{"compound": "Cu3Se2 deposited on Ge(110)", "method": "DFT-r2SCAN", "interfacial energy γ [J m-2]": 0.57}